Calculated properties

Compound, System, Theory, Remark, Solute-to-nearest-Co distance for the Mo solute [Å], Solute-to-nearest-Si distance for the Mo solute [Å], Bader charge of the Mo solute [e], Voronoi atomic volume of segregated Mo [Å3]
Mo substituting for Si at the coincidence interface of Si-terminated CoSi2(111) with two sheets of graphene, "most stable site, one solute atom per 1.10 nm², matched at 3:7 surface cells, rotated by 10.9°, graphene strained by 0.1% and 0.1%", r2SCAN+rVV10, "an idealized interface, with no sites tried inside the graphene", 2.31, 2.67, 0.81, 13.9